Simulation summary

| Compound | Space group | Case | experimental value | Method | ΔE$_f$ [eV per atom] |
|---|---|---|---|---|---|
| cobalt germanide (Co$_2$Ge$_3$) | P-3m1, no. 164 | spin-unpolarized | - | DFT (r2SCAN) | 0.06 |
| CoF2 | Pbcn | - | CoF2 (P42/mnm): formation enthalpy -671.5 kJ/mol (298.15 K) | r²SCAN+rVV10 | -2.26 |